Task: estimate the DFT-r2SCAN result for orthorhombic ordered Ga0.25Al0.75N in Amm2, No. 38 (-1.5% equibiaxial strain in (001)).
Answer: average volume per atom 10.5 Å³/atom

Q: What does MACE-MPA-0 (machine-learned potential) give for LaCuOS in P4/nmm?
A: The lowest ω_opt(Γ) (< 0 if imaginary) is 49.54 cm^-1.

Q: What does SevenNet-l3i5 (machine-learned potential) give for monoclinic LaY2Rh3C6 (lanthanum yttrium rhodium carbide) in C2, No. 5?
A: The ΔHf is -0.39 eV/atom.

Task: estimate the DFT-PBEsol result for NbAuLi in Cmme.
Answer: lowest ω_opt(Γ) (< 0 if imaginary) 41.46 cm^-1

Q: What does DFT-r2SCAN give for tetragonal Sc4PS4 in I4/m, No. 87?
A: The ΔHf is -2.06 eV/atom.

Task: estimate the DFT-r2SCAN result for monoclinic intermetallic PtRhCu10 in C2/m, No. 12.
Answer: density 10.74 g/cm^3, avg. NN distance rNN 2.521 Å, lattice parameter a 7.412 Å, length of lattice vector b 7.318 Å, lattice parameter c 5.640 Å and conventional unit-cell parameter β 109.3 degrees

Q: What does DFT-r2SCAN give for monoclinic HgBi2F8 (mercury bismuth fluoride) in C2/m, No. 12?
A: The electron effective mass m* is 1.62 m_0.

Task: estimate the MACE-MPA-0+D3(BJ) (machine-learned potential) result for RbNaPtH2 in R3m.
Answer: isotropic shear modulus μ (Hill approximation) 2.08 GPa, modulus of elasticity (Hill average) 6.01 GPa, elastic stiffness coefficient c11 28.33 GPa, elastic stiffness coefficient c12 24.59 GPa, elastic stiffness coefficient c13 14.00 GPa and elastic stiffness coefficient c33 21.49 GPa

Q: What does PET-MAD-S 1.6 (machine-learned potential) give for rhombohedral ordered In0.2Ga0.2Al0.6N in R3m, No. 160?
A: The bulk modulus B is 182 GPa.

Task: estimate the r2SCAN+D3(BJ) result for orthorhombic RbNa2H3 (rubidium sodium hydride) in Immm, No. 71.
Answer: average volume per atom 17.8 Å³/atom

Task: estimate the PET-MAD-S 1.6 (machine-learned potential) result for FrRbTiCl6 in F-43m (on the lattice of FrCsTiCl6).
Answer: lowest ω_opt(Γ) (< 0 if imaginary) 47.07 cm^-1

Task: estimate the DFT-r2SCAN result for ScRh2Ag in P4/mmm.
Answer: density 9.516 g/cm^3, avg. NN distance rNN 2.780 Å, lattice parameter a 4.058 Å, lattice parameter c 3.800 Å and average Ag-site bond length (12 nearest neighbors) 2.810 Å

Task: estimate the HISS result for tetragonal ordered Sn0.375Ge0.625 in I-42m, No. 121.
Answer: calculated band gap Eg 0.00 eV

Task: estimate the BEEF-vdW result for La4Mg3Ga in R-3m.
Answer: average volume per atom 30.1 Å³/atom

Task: estimate the PET-MAD-S 1.6 (machine-learned potential) result for orthorhombic Sc2InN3 (scandium indium nitride) in Immm, No. 71 (-1.6% equibiaxial strain in (010)).
Answer: strain energy per atom 7.354 meV atom⁻¹ and average of the two in-plane principal stresses (tension taken as positive) -6.584 GPa

Q: What does PBEsol+DMFT give for monoclinic WV2N (tungsten vanadium nitride) in C2/m, No. 12?
A: The largest lasting magnetic moment of any d shell in the paramagnetic regime is 0.163 Bohr magnetons, the largest instantaneous d-electron local moment is 1.798 Bohr magnetons and the quasiparticle mass renormalization is 1.212.